DFT results

SnCd2Cs2Te4 (#12), (010) slab, 7.0 Å film / r2SCAN / valence band maximum below the vacuum level 3.1 eV
Ga11AlCr2Ti2 (#42) / PBEsol / atomic volume 15 Å3/atom
AlIn4As3Sb2 (#8), (010) slab, 6.5 Å film / r2SCAN / theoretical bandgap energy 0.7 eV
MoZrN2 (#62), (010) slab, 6.1 Å film / PBEsol / workfunction 3.7 eV
Ni6Sb (P4/mmm), neutral Ni-on-Sb antisite, 28-atom cell / r2SCAN / density of states within about 0.4 eV of the Fermi energy 1.031 states/eV per atom / spin polarisation of the electronic states near the Fermi level -62.50 % / net spin magnetic moment per cell 14.69 μ_B / largest single-site spin moment (m_max) 0.914 μ_B
Nb2Ti4CN5 (#12), Cl at the N position (site 3 of 3), 1 in 15 / r2SCAN / a-axis length 10.29 Å / unit-cell edge length b 3.066 Å / lattice parameter c 8.717 Å / average distance from the dopant site to its 6 nearest neighbors 2.441 Å / relative change in mean atomic volume 3.394 %
Pt2Ni2Cu5Al (C2), Au substituting for Cu (next to 2 Al, 6 Cu, 2 Ni and 2 Pt), 1 in 15 / r²SCAN+rVV10 / density of states within about 0.4 eV of the Fermi energy 0.515 states/eV per atom
CrNb3 (#225) / r2SCAN / a-axis length 6.393 Å
Al7Co2Fe2 (#12), (100) slab, 8.9 Å film / PBEsol / workfunction 4.2 eV
NiVBaP2 (#119) / HSE06 (remark: doubtful: it includes the strain energy of another functional's geometry) / formation energy -1.0 eV atom⁻¹
PtPd3O2Cl4 (#12) / BLYP (remark: doubtful: it includes the strain energy of another functional's geometry) / energy relative to the composition-weighted average of Pd2OCl2 and Pt2OCl2 in their I41/amd forms -4.874 meV atom⁻¹
Al2Pd2Ti3 (#166), neutral Al vacancy, 28-atom cell, from the pure elements / r²SCAN+D3(BJ) (remark: doubtful: it includes the strain energy of another functional's geometry) / E_form 3.6 eV